DFT results

| compound | space group | functional | atomic volume [Å3/atom] |
|---|---|---|---|
| La3Al2Sn2 | Immm | PET-OMAD-S (machine-learned potential) | 28 |
| Ge3C2 | Imm2, orthorhombic | DFT (r2SCAN) | 14 |
| La2PtGa | P21/m | DFT-PBEsol | 26 |
| PbHf2ZrO7 | P21/m, monoclinic | DFT (r2SCAN) | 15 |
| Ba2Zr3O8 | C2/m, monoclinic | DFT-PBEsol | 16 |
| Nb2WTiO8 | Cmmm, orthorhombic | PET-MAD-S 1.6 (machine-learned potential) | 11 |
| Sr2Zn2InGa5 | C2, monoclinic | DFT (r2SCAN) | 21 |
| ordered Hf1.5Ti2.5Zn | Amm2, orthorhombic | PET-MAD-S 1.6 (machine-learned potential) | 18 |